We ran PBEsol on AsBaSb in No. 156 and found that its frequency of the lowest Γ-point optical mode (negative values denote imaginary frequencies) is 77.52 cm⁻¹.
When STe5Ti2 in No. 6 is calculated with HSE06+D3(BJ), the computed band-gap energy is 0.00 eV.
We ran HSE06 on LaSe2 in P21/c and found that its computed direct band gap is 1.294 eV.
When ScAsS3Se in P1 (on the lattice of GaAsS3Se) is calculated with PBEsol, the frequency of the lowest Γ-point optical mode (negative values denote imaginary frequencies) is 56.73 cm⁻¹, the average ε_∞ is 8.668 and the directionally averaged long-wavelength refractive index is 2.944.
When TiV5Sn2 in P-4m2 is calculated with PET-OMat-S (machine-learned potential), the ΔH_f is -0.10 eV atom⁻¹.
We ran HSE06 on HfNi2Si3 in No. 115 and found that its elastic stiffness coefficient c33 is 245.4 GPa, its elastic stiffness coefficient c44 is 26.00 GPa, its VRH Poisson's ratio is 0.359, its longitudinal sound velocity v_l (polycrystalline) is 5.577 km/s, its aggregate shear-wave velocity V_S is 2.613 km/s and its θ_D^el is 357.7 K.
When Mg4S2Te3Zn in No. 44 is calculated with r2SCAN+D4, the harmonic mean of the directional hole effective masses is 0.595 mₑ.
When Sc3ZrCu2 in P4/mmm (+2.4% biaxial strain in the (001) plane) is calculated with r2SCAN, the density of states within about 0.2 eV of the Fermi energy is 0.852 states/eV per atom and the mean biaxial stress (tension positive) is 3.266 GPa.